[PW6B95-D3(BJ)//ωB97X-D3(BJ)] reactant complex (RC) for the ligand-exchange reaction Ta(CH₃)₃Cl₂ + Si₂H₆ → TaH(CH₃)₃Cl + SiH₃SiH₂Cl in the gas phase, multiplicity: singlet (remark: not checked against measurements): 298 K enthalpy referenced to the isolated reactants = -13.4 kJ mol⁻¹
[PBE0-D3(BJ)//ωB97X-D3(BJ)] intermediate minimum on the potential energy surface for the gas-phase ligand exchange Al(CH₃)₂Cl + AlH₃ → AlH(CH₃)₂ + AlH₂Cl, singlet state, after bond formation but before bond cleavage (remark: not checked against measurements): 298 K enthalpy referenced to the isolated reactants = -139.0 kJ mol⁻¹
[PW6B95-D3(BJ)//ωB97X-D3(BJ)] post-reaction complex of the ligand exchange NbI₅ + Zn(C₂H₅)₂ → Nb(C₂H₅)I₄ + Zn(C₂H₅)I in the gas phase, multiplicity: singlet (remark: not checked against measurements): 298 K enthalpy referenced to the isolated reactants = -135.9 kJ mol⁻¹
[ωB97M-V//ωB97X-D3(BJ)] an intermediate of the gas-phase ligand exchange Rh(MeCp)(chd) + AlH3 → RhH(chd) + AlH2(MeCp), singlet, with both the old and the new bonds; chd: 1,3-cyclohexadiene (remark: not checked against measurements): 298 K enthalpy referenced to the isolated reactants = -75.4 kJ mol⁻¹
[r2SCAN-D4//ωB97X-D3(BJ)] the reactant complex of the gas-phase ligand exchange Ir(acac)(CO)2 + BH3 → IrH(CO)2 + BH2OC(CH3)(CHC(CH3)(O)), singlet; acac: acetylacetonate (remark: not checked against measurements): 298 K enthalpy referenced to the isolated reactants = -67.0 kJ mol⁻¹
[PBE0-D3(BJ)//ωB97X-D3(BJ)] intermediate of the gas-phase ligand exchange CoCp(CO)2 + AlH3 → CoH(CO)2 + AlH2Cp, singlet state, after bond formation but before bond cleavage (remark: not checked against measurements): 298 K enthalpy referenced to the isolated reactants = -9.4 kJ mol⁻¹
[PBE0-D3(BJ)//ωB97X-D3(BJ)] reactant complex (RC) of the oxidative addition NiCl₂(g) + Si₂H₆(g) → Ni(SiH₃)₂Cl₂(g), triplet electronic state (remark: not checked against measurements): 298 K enthalpy referenced to the isolated reactants = -41.3 kJ mol⁻¹
[r2SCAN-D4//ωB97X-D3(BJ)] reactant complex of the gas-phase insertion SiH(N(CH3)2)3 + SiH2 → CH3N(CH3)Si(N(CH3)2)(SiH3)N(CH3)CH3, multiplicity: singlet (remark: not checked against measurements): 298 K enthalpy referenced to the isolated reactants = -127.3 kJ mol⁻¹
[PBE0-D3(BJ)//ωB97X-D3(BJ)] reactant complex of the gas-phase oxidative addition CoCp(CO) + CH3OH → CoH(CH3O)Cp(CO), triplet electronic state (remark: not checked against measurements): 298 K enthalpy referenced to the isolated reactants = -34.4 kJ mol⁻¹
[r2SCAN-D4//ωB97X-D3(BJ)] reactant-complex minimum on the gas-phase potential energy surface for the protolysis Al(CH₃)₂Cl + (CH₃)₂NNH₂ → Al(CH₃N(CH₃)NH)(CH₃)₂ + HCl, multiplicity: singlet (remark: not checked against measurements): 298 K enthalpy referenced to the isolated reactants = -131.8 kJ mol⁻¹
[ωB97M-V//ωB97X-D3(BJ)] reactant complex of the gas-phase reaction Hf(CH3O)3Cp + C6H5OH → Hf(OC6H5)(CH3O)2Cp + CH3OH, singlet; second reactant: a molecular model of a phenolic hydroxyl; surface modeled: an oxidised carbon mask, or a resist (remark: not checked against measurements): 298 K enthalpy referenced to the isolated reactants = -44.5 kJ mol⁻¹
[PBE0-D3(BJ)//ωB97X-D3(BJ)] the product complex of the gas-phase ligand exchange Ti(N(CH3)2)4 + AlH(CH3)2 → TiH(N(CH3)2)3 + Al(N(CH3)2)(CH3)2, singlet (remark: not checked against measurements): 298 K enthalpy referenced to the isolated reactants = -140.4 kJ mol⁻¹
[PW6B95-D3(BJ)//ωB97X-D3(BJ)] reactant complex of the gas-phase oxidative addition RhCp(CO) + SiH2Cl2 → Rh(SiH2Cl)CpCl(CO), multiplicity: singlet (remark: not checked against measurements): 298 K enthalpy referenced to the isolated reactants = -72.1 kJ mol⁻¹
[PBE0-D3(BJ)//ωB97X-D3(BJ)] the reactant complex of the gas-phase ligand exchange Mo(CH2CHCH2)Cp(CO)2 + Al(CH3)3 → Mo(CH2CHCH2)(CH3)(CO)2 + Al(CH3)2Cp, singlet (remark: not checked against measurements): 298 K enthalpy referenced to the isolated reactants = -49.6 kJ mol⁻¹
[ωB97M-V//ωB97X-D3(BJ)] intermediate (INT) between the reactants MoO₂F₂ + HCHO and the addition product Mo(HCOO)(OH)F₂ in the gas phase, singlet, whose only reacting bonds are the old H-C and the new C-O (remark: not checked against measurements): 298 K enthalpy referenced to the isolated reactants = -12.2 kJ mol⁻¹
[ωB97M-V//ωB97X-D3(BJ)] intermediate of the gas-phase oxidative addition Ru(acac)2(CO) + SiH4 → RuH(SiH3)(acac)2(CO), singlet, with both the old and the new bonds; acac: acetylacetonate (remark: not checked against measurements): 298 K enthalpy referenced to the isolated reactants = -79.1 kJ mol⁻¹
[ωB97M-V//ωB97X-D3(BJ)] reactant complex (RC) of the oxidative addition RhCl(PF₃)(g) + H₂O(g) → RhH(OH)Cl(PF₃)(g), triplet electronic state (remark: not checked against measurements): 298 K enthalpy referenced to the isolated reactants = -60.1 kJ mol⁻¹
[ωB97M-V//ωB97X-D3(BJ)] pre-reaction complex of the gas-phase reaction WCl₅ + Si(OCH₃)(OSiH₃)₃ → W(CH₃O)Cl₄ + SiCl(OSiH₃)₃, doublet; second reactant: a molecular model of a methoxy group; surface modeled: silica (remark: not checked against measurements; strong spin-orbit coupling is left out): 298 K enthalpy referenced to the isolated reactants = -80.2 kJ mol⁻¹
[ωB97M-V//ωB97X-D3(BJ)] post-reaction complex of the ligand exchange Nb(CH₃O)₅ + AlH₃ → NbH(CH₃O)₄ + AlH₂(CH₃O) in the gas phase, multiplicity: singlet (remark: not checked against measurements): 298 K enthalpy referenced to the isolated reactants = -199.4 kJ mol⁻¹
[PW6B95-D3(BJ)//ωB97X-D3(BJ)] the reactant complex of the gas-phase ligand exchange TiF4 + Al(CH3)2Cl → TiClF3 + Al(CH3)2F, singlet (remark: not checked against measurements): 298 K enthalpy referenced to the isolated reactants = -51.6 kJ mol⁻¹
[PBE0-D3(BJ)//ωB97X-D3(BJ)] the reactant complex of the gas-phase insertion SiH(CH3)3 + SiH2 → CH3SiH2SiH(CH3)CH3, singlet (remark: not checked against measurements): 298 K enthalpy referenced to the isolated reactants = -85.7 kJ mol⁻¹
[ωB97M-V//ωB97X-D3(BJ)] reactant adduct in the vapor-phase protolysis step Ga(CH₃)₃ + H₂O₂ → Ga(CH₃)₂(OOH) + CH₄, multiplicity: singlet (remark: not checked against measurements): 298 K enthalpy referenced to the isolated reactants = -41.3 kJ mol⁻¹
[r2SCAN-D4//ωB97X-D3(BJ)] product complex of the gas-phase protolysis IrCp(CO)2 + HCl → IrCl(CO)2 + CpH, multiplicity: singlet (remark: not checked against measurements): 298 K enthalpy referenced to the isolated reactants = -34.3 kJ mol⁻¹
[ωB97M-V//ωB97X-D3(BJ)] reactant complex for the gas-phase reaction of Si(CH₃)₃(OCH₃) with Si(OH)(NH₂)₃ to give Si(CH₃)₃(OSi(NH₂)₃) and CH₃OH, singlet; second reactant: a molecular model of a silanol on nitride; surface modeled: silicon nitride (remark: not checked against measurements): 298 K enthalpy referenced to the isolated reactants = -29.2 kJ mol⁻¹
[ωB97M-V//ωB97X-D3(BJ)] product complex of the gas-phase reaction Si(CH3)2(N(CH3)2)2 + Si(O)(OSiH3)3 → Si(CH2)(CH3)(N(CH3)2)2 + Si(OH)(OSiH3)3, doublet; second reactant: a molecular model of a non-bridging oxygen, which is an Si-O radical; surface modeled: silica (remark: not checked against measurements): 298 K enthalpy referenced to the isolated reactants = -135.7 kJ mol⁻¹
[r2SCAN-D4//ωB97X-D3(BJ)] product complex for the gas-phase protonolysis reaction Hf(CH₃O)₄ + HCl → Hf(CH₃O)₃Cl + CH₃OH, multiplicity: singlet (remark: not checked against measurements): 298 K enthalpy referenced to the isolated reactants = -97.7 kJ mol⁻¹
[PW6B95-D3(BJ)//ωB97X-D3(BJ)] reactant complex of the gas-phase reaction MoH2Cp2 + SiH3OSiOSiH3 → MoH(SiH(OSiH3)2)Cp2, singlet; second reactant: a molecular model of a twofold Si, which is a silylene; surface modeled: silica (remark: not checked against measurements): 298 K enthalpy referenced to the isolated reactants = -49.4 kJ mol⁻¹
[ωB97M-V//ωB97X-D3(BJ)] intermediate complex on the reactant side of the transition state for the gas-phase insertion WOCl₄ + SiCl₂ → WO(SiCl₃)Cl₃, multiplicity: singlet (remark: not checked against measurements): 298 K enthalpy referenced to the isolated reactants = -33.4 kJ mol⁻¹
[PW6B95-D3(BJ)//ωB97X-D3(BJ)] reactant complex of the gas-phase abstraction Ru(CH2CHCHCH2)(PhEt) + CH3 → Ru(cyclo[C(CH2CH2)CHCHCHCHCH])(CH2CHCHCH2) + CH4, doublet; PhEt: ethylbenzene (remark: not checked against measurements): 298 K enthalpy referenced to the isolated reactants = -5.4 kJ mol⁻¹
[PBE0-D3(BJ)//ωB97X-D3(BJ)] reactant complex of the gas-phase reaction Al(CH3CH(CH3)O)(CH3)2 + Si(OH)(CH3)(OSiH3)2 → Al(OSi(CH3)(OSiH3)2)(CH3)2 + CH3CH(CH3)OH, singlet; second reactant: a molecular model of a silanol beside a methyl; surface modeled: a low-k organosilicate (remark: not checked against measurements): 298 K enthalpy referenced to the isolated reactants = -100.4 kJ mol⁻¹
[PW6B95-D3(BJ)//ωB97X-D3(BJ)] post-reaction complex of the ligand exchange NiCl₂ + Al(CH₃)₃ → Ni(CH₃)Cl + Al(CH₃)₂Cl in the gas phase, triplet electronic state (remark: not checked against measurements): 298 K enthalpy referenced to the isolated reactants = -162.3 kJ mol⁻¹
[PW6B95-D3(BJ)//ωB97X-D3(BJ)] the reactant complex of the gas-phase abstraction AlH(CH3)2 + OH → AlH(CH2)(CH3) + H2O, doublet (remark: not checked against measurements): 298 K enthalpy referenced to the isolated reactants = -222.3 kJ mol⁻¹